First-principles data

compound & space group & system & theory & remark & result \\
\hline
C4H8N2O4 & #12 & - & HSE06+BSE & - & binding energy of the lowest direct exciton 2.839 eV; energy of the lowest bright exciton 3.511 eV \\
NbCoNi2Si5 & Imm2 & - & DFT (LDA) & doubtful: it includes the strain energy of another functional's geometry & formation energy -0.49 eV per atom \\
WPbO4 & P213 & on the lattice of WSnO4 & AM05 & - & mean electron effective mass 2.92 electron masses \\
RhReHf2 & #123 & on the lattice of Hf2MnRh & DFT-r2SCAN & - & elastic Debye temperature 339.8 K \\